DFT results

compound & space group & case & theory & redness a* & yellowness b* & chroma C* & share of sunlight that a flat surface absorbs [%] & transmittance of daylight through a film 200 nm thick [%] & width of the hyperbolic range of photon energy [eV] \\
\hline
Sc$_{4}$Se$_{3}$S$_{2}$ & C2/m & wavelength: 555, thickness: 200 & DFT-PBEsol & -3 & -10 & 10 & 62 & 6 & 0.00 \\